Calculated properties

- NH3_ads + Br_ads → NH2_ads + HBr_ads on Mo2N(001) (β phase, Mo/N-terminated): rev-vdW-DF2 N–H distance in the transition state, breaking bond 2.01 angstrom, length of the forming H-Br bond in the transition state 1.50 angstrom, absolute value of the transition-state imaginary frequency, frozen slab 93 cm^-1, net Bader charge of the adsorbate at the transition state -0.52 e, ΔE_ZPE‡ for the forward reaction -0.17 eV
- Ta(NH)F2* → TaNF2* + H* on the N-terminated ε-TaN(10-11) surface: rev-vdW-DF2 N–H distance in the transition state, breaking bond 1.38 angstrom, absolute value of the transition-state imaginary frequency, frozen slab 1417 cm^-1, net Bader charge of the adsorbate at the transition state -0.57 e, ΔE_ZPE‡ for the forward reaction -0.18 eV